monoclinic La<sub>3</sub>Ru<sub>2</sub>Sn<sub>3</sub> (C2/m) / DFT (r2SCAN) / C<sub>44</sub> 33.9 GPa / C<sub>55</sub> 16.4 GPa / C<sub>66</sub> 47.9 GPa / C<sub>15</sub> 8.0 GPa / C<sub>25</sub> -1.5 GPa / C<sub>35</sub> -1.0 GPa
tetragonal Mn<sub>2</sub>Pt<sub>9</sub>As (P4/mmm) / DFT (r2SCAN) / 3d orbital population per Mn atom (occupied states) 5.5 / normalized first moment of the occupied Mn 3d projected density of states about E<sub>F</sub> -2.90 eV / 5d orbital population per Pt atom (occupied states) 9.0 / normalized first moment of the occupied Pt 5d projected density of states about E<sub>F</sub> -3.48 eV / 4s orbital population per As atom (occupied states) 1.8 / normalized first moment of the occupied As 4s projected density of states about E<sub>F</sub> -11.43 eV